With PBEsol, we obtain for Ge2N2O (Cmc2_1) (+3% uniaxial strain along [010]) (remark: doubtful) a mean distance to the nearest neighbour of 1.804 Å and a shortest distance from N to its first shell of neighbours of 1.838 Å.

With PBEsol, we obtain for Ti2ZrSnO8 (I-4) (remark: doubtful) a hole mass (harmonic mean over directions) of 2.795 m_e.

Calculations on Li2SrTaNbO7 (I4mm) with PBEsol yield a volume of 11.7 Å³/atom.

With PBEsol, we obtain for Y2Ga3AlN6 (Cm) a hole mass (harmonic mean over directions) of 1.302 m_e.

Calculations on MnCoNi2 (Pmmm) (+0.75% uniaxial strain along [010]) with PBE yield a density of states within about 0.2 eV of the Fermi level of 0.925 states/eV per atom, a mean Fermi velocity of 2.681 10⁵ m/s, a spin polarisation near the Fermi level of -23.04 %, a largest spin moment on one atom of 3.179 μB, an energy relative to the unstrained cell of 0.359 meV/atom and a uniaxial stress, positive in tension of 1.175 GPa.

With PBEsol, we obtain for a nanosheet of TaWS2Se2 a mean distance to the nearest neighbour of 2.457 Å, a height between the outermost atoms of 3.237 Å, a lattice constant a of 3.295 Å, a lattice constant b of 5.718 Å and a mean distance from the Ta site to its 6 nearest neighbours of 2.506 Å.

Calculations on PbMgFeH6 (F-43m) with revPBE yield a computed band gap of 0.87 eV.

Calculations on a sheet of MnBi2Te4 (+0.8% biaxial strain in its plane) with HSE06 yield an electron affinity of 3.81 eV.

With PBEsol, we obtain for AgW (Pm-3m) a volume of 16.0 Å³/atom.

With PBEsol, we obtain for Na2TaNbO6 (Pmm2) (remark: doubtful) a hole mass (harmonic mean over directions) of 1.587 m_e.

Calculations on Hf4Mo2BN (P-3m1) with PET-OMat-S (machine-learned potential) yield a lowest optical phonon at the zone centre (negative if imaginary) of 19.67 cm⁻¹.

With PBE, we obtain for ScLaBiAlO6 (R3) (remark: without LO-TO splitting) a highest zone-center phonon of 585 cm-1.

Calculations on a nanosheet of CdGeBr6 with r2SCAN yield an ionization potential of 7.31 eV.

Calculations on MgSnN2 (magnesium tin nitride) (P-6m2) with PBE yield a density of 5.337 g/cm³, a mean distance to the nearest neighbour of 2.158 Å, a lattice constant a of 3.737 Å, a lattice constant c of 4.400 Å and a mean distance from the Sn site to its 5 nearest neighbours of 2.175 Å.

With PBE, we obtain for GaAlO3 (R3m) (+1.6% biaxial strain in the (11-20) plane) an electron effective mass of 0.28 m_e.

With HSE06@PBE, we obtain for a sheet of TlI (+1% biaxial strain in its plane) an electron affinity of 2.50 eV.

With PET-MAD-S 1.6 (machine-learned potential), we obtain for Sc2CS (R3m) (on the lattice of Ga2CS) (remark: without LO-TO splitting) a highest zone-center phonon of 744 cm-1.

With PET-MAD-S 1.6 (machine-learned potential), we obtain for BaSrIn6 (Fm-3m) (remark: without LO-TO splitting) a highest zone-center phonon of 137 cm-1.

Calculations on InAlPSb (R3m) with PBE yield an elastic constant C44 of 25.08 GPa, a Poisson's ratio (Hill average) of 0.267, a Vickers hardness (empirical estimate) of 4.406 GPa, a longitudinal speed of sound in a polycrystal of 4.601 km/s, a transverse speed of sound in a polycrystal of 2.593 km/s and an elastic Debye temperature of 282.2 K.

With revPBE+D3(BJ), we obtain for 2H-silver gallate a computed band gap of 0.75 eV. In the lab, AgGaO2 (α, delafossite, R-3m) shows a band gap of 2.38 eV.

With r2SCAN, we obtain for HfW2VSi4 (Pm) a mean distance from the V site to its 7 nearest neighbours of 2.592 Å.

Calculations on MoRe3S4Te4 (R3m) (+1.5% biaxial strain in the (0001) plane) with SevenNet-l3i5 (machine-learned potential) yield an energy relative to the unstrained cell of 2.118 meV/atom and a mean in-plane stress, positive in tension of 0.988 GPa.

Calculations on WMo3S12 (Pm) with rVV10 yield a formation energy of -0.41 eV/atom.

Calculations on SnSi7C8 (R3m) with GFN1-xTB (tight binding) yield an electron effective mass of 0.73 m_e.

Calculations on Nb2Co3Ag (R-3m) (-1% uniaxial strain along [1-100]) with PBE (remark: doubtful) yield a magnetic moment of 0.79 μB/atom.

With PBE+U, we obtain for CrTa2VO8 (Cmmm) a largest spin moment on one atom of 2.940 μB.

Calculations on LaPrZn6Si4 (P6/mmm) (-2.4% biaxial strain in the (0001) plane) with r2SCAN yield a density of states within about 0.4 eV of the Fermi level of 0.559 states/eV per atom, a spin polarisation near the Fermi level of 27.50 % and a largest spin moment on one atom of 2.264 μB.

Calculations on Hf3TiCN3 (I4mm) with MACE-MPA-0 (machine-learned potential) yield a shear modulus (Hill average) of 179.1 GPa, a Young's modulus (Hill average) of 444.9 GPa, an elastic constant C11 of 574.1 GPa, an elastic constant C12 of 156.9 GPa, an elastic constant C13 of 147.6 GPa and an elastic constant C33 of 536.3 GPa.

With PBEsol, we obtain for InAlAsSb (Pmm2) a computed band gap of 0.18 eV.

Calculations on rhombohedral elemental antimony with PBEsol yield a lattice constant a of 4.323 Å, a lattice constant c of 11.04 Å, a density of 6.787 g/cm³ and a mean distance to the nearest neighbour of 2.926 Å. Measurements on Sb (R-3m) find a = 4.307, c = 11.273 Å (A7, 299 K) and a density of 6691 kg/m³, or 6.691 g/cm³ (293 K).

Calculations on Rb2S (dirubidium sulfide) (Pnma) with PBEsol yield an electron effective mass of 0.29 m_e.

Calculations on SnGe (Pmma) (+2.25% shear strain between [100] and [010]) with PBE yield a mean distance to the nearest neighbour of 2.636 Å, a shortest distance from Sn to its first shell of neighbours of 2.692 Å and a longest distance from Sn to its first shell of neighbours of 2.825 Å.